Calculated properties

crystal	system	method	remark	result
Pt(MeCp)(CH3) adsorbed on Pt(111)	-	rev-vdW-DF2	this method missed its lab check	reaction energy of formation from solid platinum, gaseous CH<sub>4</sub> and gaseous H<sub>2</sub> 5.59 eV
H adatom on the Mo(110) surface with an initial O areal density of 10.7 nm⁻²	surface cell area 1.12 nm²	r2SCAN+rVV10//rev-vdW-DF2	the same calculation in rev-vdW-DF2 missed its lab check on clean surfaces; the layer rearranges into a lower form than its reference; the layer has a lower arrangement that the search missed	formation energy referenced to gas-phase H<sub>2</sub> -0.56 eV; E<sub>ads</sub> − E<sub>ads</sub>(clean surface), positive if weaker 0.25 eV
interstitial molecular O<sub>2</sub> in amorphous In-Ga-Zn-O with In:Ga:Zn of 10:1:1	at a site beside a void where it rests at charge 0 as a triplet O2 molecule, with O bonded to In at 2.54 Å, and O bonded to Zn at 2.39 Å, Fermi level at the conduction band minimum, against O2 gas	r2SCAN	a learned potential made the glass; not checked against measurements, and a related check on crystals missed; without dispersion; one site in one model	energy required to form the defect in charge state 0 0.86 eV; energy required to form the defect in charge state -1 0.37 eV; energy required to form the defect in charge state -2 0.41 eV
interstitial H near the GeO<sub>2</sub>/Ge(001) interface	4.2 Å into the Ge from interface 1, bonded to 2 Ge at charge +1, bonded to 1 Ge at charge -1, Fermi level at the VBM of Ge, against H2 molecules	r2SCAN	one site in one model; its rebonding leaves an atom further out short of a bond; not checked against measurements	formation energy of the -1 charge state 1.65 eV
adsorbed CH<sub>3</sub>CH<sub>2</sub>CH on Ni(111)	-	rev-vdW-DF2	this method missed its lab check	formation energy with CH<sub>4</sub>(g) and H<sub>2</sub>(g) as reference states 1.86 eV
CH3NC adsorbed on Rh(111)	-	r2SCAN+rVV10//rev-vdW-DF2	the same calculation in rev-vdW-DF2 missed its lab check; the slab's lower magnetic state isn't used	formation energy relative to CH<sub>4</sub>(g), NH<sub>3</sub>(g) and H<sub>2</sub>(g) 2.40 eV
Al(iPr-amd)Cl adsorbed on Al/Ni-terminated NiAl(110)	iPr-amd: N,N'-diisopropylacetamidinate	optB88-vdW//rev-vdW-DF2	the same calculation in rev-vdW-DF2 missed its lab check	formation energy relative to Al(s), CH<sub>4</sub>(g), NH<sub>3</sub>(g), HCl(g) and H<sub>2</sub>(g) 2.44 eV
F on O's site in amorphous InGaZnO4 of low density (5.53 g/cm³)	at an O site originally bonded to Ga at 1.81 Å, Ga at 1.90 Å, In at 2.14 Å, Fermi level at the conduction band minimum, against ½F2 and ½O2	r2SCAN	a learned potential made the glass; not checked against measurements; one site in one model; in a larger cell the conduction band may take its electrons; includes a lasting rearrangement of the glass	energy required to form the defect in charge state -1 0.68 eV